Crystal, Case, Method, Remark, Result
"W_Si in MoSi2(112) (tetragonal phase, Si termination, depth 4.4 Å)", -, r2SCAN+rVV10 on rescaled rev-vdW-DF2 geometries, the same calculation in rev-vdW-DF2 missed its lab check on pure metals, substitution energy of W for Si relative to bulk W and bulk Si 2.73 eV
"HBr on mono-H-terminated Si(100)-(2×1), both dimer atoms carrying one H each", molecularly adsorbed at 0.85 per nm², RPA+rSE@PBEsol//r2SCAN+rVV10, not checked against measurements, adsorbate binding energy E_b (more negative = stronger binding) -0.17 eV
bare TiN(100) versus amorphous Si3N4 with 4.3 NH2 and 4.3 NH per nm², "initial uptake of tricarbonyl(1,3-cyclohexadiene)ruthenium after the inhibitor bis(dimethylamino)dimethylsilane (100 Pa; a layer with a one-molecule gap in each cell wherever it stays), precursor at 10 Pa", transition-state theory on r2SCAN+rVV10 (no better than guessing on published processes), "this method missed its lab check on sticking probabilities; first steps on ideal surfaces, not a film's selectivity; one patch of a glass that a learned potential made; the limits are for a further step that takes 1 s or no time; the slab has a lower form; this approach missed its lab check on selectivity; uptake on TiN(100) is rough", "lower-bound log₁₀ uptake-rate ratio, TiN(100)/Si3N4, at 350 °C 9.8; upper limit of log10 of the uptake rate on TiN(100) over that on Si3N4 at 350 °C 11.9"
Si-site As at the symmetric tilt grain boundary with (112) boundary plane and [1-10] tilt axis in C11b WSi2, A = 0.82 nm² per solute, RPBE, not checked against measurements; the solute relaxes over 1 Å off that site, "segregation energy at the most stable site, relative to a substitutional site in bulk WSi2 (negative = favorable segregation) -0.75 eV"
polar orthorhombic (Pca21) ZrO2 with La on 6.25% of the cation sites and Ta on 6.25% of the cation sites, "(001) film at 0% biaxial strain, one quasi-random Zr28La2Ta2O64 cell", r2SCAN+rVV10, -, "volume per cation 34.48 Å³; average anion off-centring along the polar direction, relative to the fluorite sites 0.279 Å; mean in-plane stress (tensile positive) 0.0 GPa"
H interstitial in 1:2:1 (In:Ga:Zn) amorphous In-Ga-Zn oxide, "171-atom supercell, sample 8", HSE06 + transition-state theory with r2SCAN prefactors, "a learned potential made the glass; the activation energy is too high, to judge by measurements", "log10 D (cm²/s) at 100 °C, E_F at the CBM, with trapping in charge state -1 -23.3; log10 D (cm²/s) at 200 °C, E_F at the CBM, with trapping in charge state -1 -18.6; log10 D (cm²/s) at 300 °C, E_F at the CBM, with trapping in charge state -1 -15.5; log10 D (cm²/s) at 400 °C, E_F at the CBM, with trapping in charge state -1 -13.3"
HF2⁻-induced rupture of the Si–O linkage of Si(OH)3-OH in aqueous medium, "1 M etchant, 3 more waters treated explicitly, associative channel", PBE0-D3(BJ)/SMD//B3LYP-D4, this method missed its lab check, "Gibbs free energy of the reactant complex relative to the separated reactants at 25 °C 2.7 kJ mol⁻¹; relative Gibbs energy of TS1 (Si-F bond forming and H transfer, 25 °C, separated reactants taken as zero) 52.2 kJ mol⁻¹; Gibbs free energy of the first intermediate (adduct) relative to the separated reactants at 25 °C 30.0 kJ mol⁻¹; ΔG(TS2, 2 H transfers) vs. separated reactants at 25 °C 36.0 kJ mol⁻¹; G(INT2, adduct) − G(separated reactants) at 25 °C 28.6 kJ mol⁻¹; TS3 free energy vs. free reactants (Si-O bond rupture, 25 °C) 33.6 kJ mol⁻¹"
bare W(110) vs. a-SiO2 (4.1 OH/nm²), "initial uptake of (cyclopentadienyl)tris(dimethylamido)hafnium after the inhibitor 1,3-dimethylimidazol-2-ylidene (100 Pa; a layer with a one-molecule gap in each cell wherever it stays, which leaves SiO2 with none), 10 Pa precursor partial pressure", transition-state theory on optB88-vdW//r2SCAN+rVV10 (no better than guessing on published processes), "r2SCAN+rVV10 missed its lab check on sticking probabilities; first steps on ideal surfaces, not a film's selectivity; one patch of a glass that a learned potential made; the slab has a lower form; this approach missed its lab check on selectivity; uptake on SiO2 may be too high; uptake on W(110) is rough", log10[uptake rate on W(110) / uptake rate on SiO2] at 150 °C -3.4; log10[uptake rate on W(110) / uptake rate on SiO2] at 250 °C -4.9; log10[uptake rate on W(110) / uptake rate on SiO2] at 350 °C -5.8